{"formula": "shorted capacitor of polar (Pca21) Hf0.5Zr0.5O2 (001) on Ti-ended TiN(111) and under Al(111)", "case": "8 cation planes thick, ordered alloy, rock-salt TiN and fcc Al strained to fit the film, abrupt single-domain model, polarization counted from cubic fluorite, polarized toward the top interface, planes counted from the interface that the polarization points away from", "xc": "r2SCAN+rVV10", "remark": "not checked against measurements; the top electrode is strained by up to 6.9%; an electrode reconstructed", "local cation–anion polar displacement normal to the interface at cation plane 2 [angstrom]": 0.30, "local cation–anion polar displacement normal to the interface at cation plane 3 [angstrom]": 0.31, "local cation–anion polar displacement normal to the interface at cation plane 4 [angstrom]": 0.32, "local cation–anion polar displacement normal to the interface at cation plane 5 [angstrom]": 0.32, "local cation–anion polar displacement normal to the interface at cation plane 6 [angstrom]": 0.33, "local cation–anion polar displacement normal to the interface at cation plane 7 [angstrom]": 0.33}
{"formula": "MFM capacitor at V = 0 (film: Pca21 Hf0.5Zr0.5O2 (001), both electrodes: TiN (111) with N termination)", "case": "6 cation planes thick, ordered alloy, rock-salt TiN strained to fit the film, abrupt single-domain model, polarization counted from cubic fluorite, planes counted from the interface that the polarization points away from", "xc": "r2SCAN+rVV10", "remark": "not checked against measurements; an electrode reconstructed", "local cation–anion polar displacement normal to the interface at cation plane 2 [angstrom]": 0.37, "local cation–anion polar displacement normal to the interface at cation plane 3 [angstrom]": 0.38, "local cation–anion polar displacement normal to the interface at cation plane 4 [angstrom]": 0.40, "local cation–anion polar displacement normal to the interface at cation plane 5 [angstrom]": 0.41}
{"formula": "short-circuited Mo(110)/Hf0.5Zr0.5O2(001)/Mo(110) capacitor with a polar Pca2_1 film", "case": "8 cation planes thick, ordered alloy, bcc Mo strained to fit the film, single domain, polarization counted from cubic fluorite, with Ge in place of all the outermost cations at its top interface, polarized away from the top interface, planes counted from the interface that the polarization points away from", "xc": "r2SCAN+rVV10", "remark": "not checked against measurements; an interface reacted; the film became distorted at an interface", "local cation–anion polar displacement normal to the interface at cation plane 2 [angstrom]": 0.16, "local cation–anion polar displacement normal to the interface at cation plane 3 [angstrom]": 0.21, "local cation–anion polar displacement normal to the interface at cation plane 4 [angstrom]": 0.23, "local cation–anion polar displacement normal to the interface at cation plane 5 [angstrom]": 0.23, "local cation–anion polar displacement normal to the interface at cation plane 6 [angstrom]": 0.23, "local cation–anion polar displacement normal to the interface at cation plane 7 [angstrom]": 0.22}
{"formula": "a shorted capacitor of polar (Pca21) Hf0.5Zr0.5O2 (001) between O-ended RuO2(100) electrodes", "case": "8 cation planes thick, ordered alloy, rutile RuO2 strained to fit the film, abrupt single-domain model, polarization counted from cubic fluorite, polarized from bottom to top, with one O moved from the film's outermost layer into the electrode at the top interface, one per 79 Å², neutral cell, planes counted from the interface that the polarization points away from", "xc": "r2SCAN+rVV10", "remark": "not checked against measurements; the film became distorted at an interface", "local cation–anion polar displacement normal to the interface at cation plane 2 [angstrom]": 0.05, "local cation–anion polar displacement normal to the interface at cation plane 4 [angstrom]": 0.15, "local cation–anion polar displacement normal to the interface at cation plane 5 [angstrom]": 0.16, "local cation–anion polar displacement normal to the interface at cation plane 6 [angstrom]": 0.15, "local cation–anion polar displacement normal to the interface at cation plane 7 [angstrom]": 0.15}
{"formula": "short-circuited W(110)/Hf0.5Zr0.5O2(001)/W(110) capacitor with a polar Pca2_1 film", "case": "8 cation planes thick, ordered alloy, bcc W strained to fit the film, abrupt single-domain model, polarization counted from cubic fluorite, polarized from bottom to top, with one added O atom in the bottom electrode, one per 79 Å², neutral cell, planes counted from the interface that the polarization points away from", "xc": "r2SCAN+rVV10", "remark": "not checked against measurements; the added atom left the layer that it was put in", "local cation–anion polar displacement normal to the interface at cation plane 2 [angstrom]": 0.29, "local cation–anion polar displacement normal to the interface at cation plane 3 [angstrom]": 0.31, "local cation–anion polar displacement normal to the interface at cation plane 4 [angstrom]": 0.31, "local cation–anion polar displacement normal to the interface at cation plane 5 [angstrom]": 0.31, "local cation–anion polar displacement normal to the interface at cation plane 6 [angstrom]": 0.32, "local cation–anion polar displacement normal to the interface at cation plane 7 [angstrom]": 0.32}